Crystal	Space group	Method	Contrast of the mask's dense lines [%]	Mask's difference in best focus between two pitches [nm]
RuN2	Pnnm, no. 58	Meep, on r2SCAN	93.5	12.2
YHf2Ru3	P-3m1, no. 164	Meep, on r2SCAN	94.4	6.5
ScMg2Zn	F-43m, no. 216	Meep, on r2SCAN	93.8	19.1
FeCo3Al2	P4/mmm, no. 123	Meep, on r2SCAN	97.0	5.8
PdAg5	Cmmm, no. 65	Meep, on r2SCAN	96.4	10.8
BaGdO2	R-3m, no. 166	Meep, on r2SCAN	99.9	15.6
NdHf2N3	P-3m1, no. 164	Meep, on r2SCAN	99.9	10.7
Y12Cu5In	Immm, no. 71	Meep, on r2SCAN	95.0	12.3
G-phase MnAl12	-	Meep, on r2SCAN	92.6	18.2
Sr3CaAu	Cm	Meep, on r2SCAN	96.2	13.4
Sc5Rh	C2/m, no. 12	Meep, on r2SCAN	93.1	12.3
MoFeB	Pnma, no. 62	Meep, on r2SCAN	92.5	7.8
Sr2GaIrO6	C2/m, no. 12	Meep, on r2SCAN	100	13.8
MgCdGe2As4	I-4, no. 82	Meep, on r2SCAN with the gap of HSE06	93.2	8.7
Fe3Pd8	C2/m, no. 12	Meep, on r2SCAN	94.3	14.1
CuAl2-type Zr2Ni	-	Meep, on r2SCAN	92.4	12.2
TiNiSi-type MnNiGe	-	Meep, on r2SCAN	95.7	6.7
C49 TiGe2	-	Meep, on r2SCAN	90.8	11.4
PdIn	Pm-3m	Meep, on r2SCAN	95.0	7.2
GdIr3B2	P6/mmm	Meep, on r2SCAN	97.8	5.5
Na2AuSn3	P6_3/mmc, no. 194	Meep, on r2SCAN	93.8	17.5
Sr2ZnIrO6	I4/m, no. 87	Meep, on r2SCAN with the gap of HSE06	100	13.0
SrMg2Au	Cmcm, no. 63	Meep, on r2SCAN	95.7	16.0
Ti3V2Ge3	P6_3/mcm, no. 193	Meep, on r2SCAN	95.6	5.6